DFT results

Crystal	Symmetry	System	Functional	Remark	Result	expt.
Ga2In5P4As3	Cm	-	HSE06 hybrid DFT	-	computed maximum bandgap in the neighbourhood of the Fermi energy 1.044 eV; computed energy gap between occupied and unoccupied states 1.044 eV	-
C15 V2Ta	Fd-3m	Nb_Ta, substituted fraction x = 1/8	r2SCAN meta-GGA	-	a-axis length 7.105 Å; average distance from the dopant site to its 16 nearest neighbors 2.987 Å; per-atom volume change ΔV/V0 0.122 %	-
Sn3TeSe8	-	P_Se (next to 3 Sn) in a sheet, substituted fraction x = 1/24	HSE06 hybrid DFT	-	work function Φ 5.93 eV	-
NiSrSi2(10-10) surface	R-3m	4.5 Å thick film	HSE06 hybrid DFT	doubtful: it includes the strain energy of another functional's geometry	γ_surf 1.18 J/m^2	-
Cu2AgPt	I4/mmm	Ni_Cu, substituted fraction x = 1/16	r2SCAN meta-GGA	-	average DOS within approximately ±0.4 eV of the Fermi level 0.368 states/eV per atom	-
fluorite-type PtSn2	Fm-3m	Sc substituting for Sn, 1 in 16	DFT (PBEsol)	-	average DOS within approximately ±0.4 eV of the Fermi level 0.360 states/eV per atom	-
silver aluminate	Pna21	Nb_Ag, substituted fraction x = 1/8	r2SCAN meta-GGA	doubtful: the moment doesn't fit the electron count, so bands are partly filled on this k-mesh	computed maximum bandgap in the neighbourhood of the Fermi energy 0.952 eV; computed energy gap between occupied and unoccupied states 0.000 eV	undoped AgAlO2 (orthorhombic β, Pna21): band gap = 2.95 eV
rutile TiO2	P42/mnm	(001) surface, 7.4 Å film	PBEsol+U	doubtful: it includes the strain energy of another functional's geometry	γ_surf 1.84 J/m^2	TiO2 (rutile, P42/mnm): mean surface energy = 2.2 J/m² (anhydrous surface)
ZnNaKO2(001) surface	C2/c	8.9 Å thick film	HSE12	-	electron affinity 1.39 eV	-
Nb2Se3	-	2D form	r2SCAN meta-GGA	-	a-axis length 3.453 Å; thickness d from the bottommost to the topmost atom 6.805 Å	-
NiFeGe(11-20) surface	P63/mmc	8.0 Å thick film	r2SCAN meta-GGA	not the ground state	γ_surf 1.30 J/m^2	-
W3Nb4C3N4	P3m1	Zr_W (site 3 of 3), x_Zr = 16.7%	WC	-	average DOS within approximately ±0.4 eV of the Fermi level 0.263 states/eV per atom	-